[GGA-PBEsol] Ca2VInAl2S8 (P-42m): shear modulus (Hill average) = 17.59 GPa, Young's modulus (Hill average) = 46.20 GPa, elastic constant C11 = 63.57 GPa, elastic constant C12 = 26.21 GPa, elastic constant C13 = 19.72 GPa, elastic constant C33 = 123.0 GPa
[r²SCAN] Au3BiSe4 (C2/m): density = 9.782 g/cm³, mean distance to the nearest neighbour = 2.621 Å, lattice constant a = 10.80 Å, lattice constant b = 8.057 Å, lattice constant c = 4.356 Å, β of the conventional cell = 91.69 °
[GGA-PBEsol] NaLiZnS2 (P3m1): hole mass (harmonic mean over directions) = 0.691 m_e
[PET-OMAD-S (machine-learned potential)] Au2HgSiSeTe3 (P1) (remark: without LO-TO splitting): highest zone-center phonon = 392 cm-1
[MACE-MPA-0 (machine-learned potential)] Co2AuSn (P4/mmm): bulk modulus = 131 GPa
[GGA-PBEsol] CoV2Si2 (P4/mbm): density of states within about 0.2 eV of the Fermi level = 0.880 states/eV per atom, spin polarisation near the Fermi level = -3.07 %, largest spin moment on one atom = 0.439 μB
[r²SCAN] NaGaCr2O8 (C2/m): volume = 13.1 Å³/atom
[revTPSS] CaZr2Mo (P4/mmm): formation energy = 0.16 eV/atom
[GGA-PBEsol] Ca4ZnSn2 (R-3m): formation energy = -0.57 eV/atom
[CHGNet 0.3.0 (machine-learned potential)] Sc2HfTiRu2Co2 (P4mm), +1.12% shear deformation between [001] and [110]: energy relative to the unstrained cell = 0.098 meV/atom, shear stress = 0.155 GPa
[HSE06] wurtzite beryllium monoxide (P63mc): calculated band gap = 9.51 eV [experiment: band gap = 10.5 eV (wurtzite, approximate value)]
[LDA] Sr2Pt3AuSn4 (P-4m2) (remark: doubtful: it includes the strain energy of another functional's geometry): formation energy = -0.76 eV/atom